* molybdenum monocarbide (MoC) [P-6m2], vacancy-mediated migration of Bi, replacing molybdenum, with a molybdenum-site vacancy as its partner: RPBE on r2SCAN geometries (remark: the same calculation in r2SCAN missed its lab check) Ea for diffusion at constant cv 2.10 eV
* molybdenum (Mo) [Im-3m], Ru_Mo-N_i pair, 108-site supercell, pair separation 4.84 Å, 1 common host neighbor, N coordinated by 6 Mo: r2SCAN (remark: not checked against measurements; the interaction reaches far, so further shells and periodic images may matter) Eb (positive if bound) 0.207 eV
* Mg_4 on Si(111) terminated with 1 ML CH3, counted as one CH3 per top Si atom, most favorable stacked or standing-up configuration: r2SCAN+rVV10 minimum Mg-Mg interatomic distance in the cluster 3.04 angstrom, d_min(H_surf) 3.53 angstrom, Bader charge transfer from the cluster to the support (positive when the cluster loses electrons) 0.10 e, cluster net spin magnetic moment from Hirshfeld analysis 0.0 μB, cluster/support interaction energy with the isolated cluster kept at its adsorbed geometry (positive for attraction) 0.32 eV
* indium gallium oxide (amorphous, 1 In per 5 Ga), O atom (bonded to 1 In and 2 Ga; 3.64 Å from the defect) at interstitial H (charge -1; as a hydroxyl; nearest metals Ga at 2.4 Å, In at 2.6 Å, Ga at 2.6 Å, Ga at 2.9 Å and In at 3.2 Å): r2SCAN (remark: not checked against measurements; a learned potential made the glass; metals trap two of the electrons, and in HSE06 such forms are almost never as stable as charge +1; includes a lasting rearrangement of the glass; without the cell's charged background, about 0.2 eV higher per unit of positive charge; with the core hole its sign may differ) O 1s binding energy shift without final-state effects, relative to the O average in the defect-free film 0.22 eV, initial-state ΔBE(O 1s) vs. the same atom without the defect -0.01 eV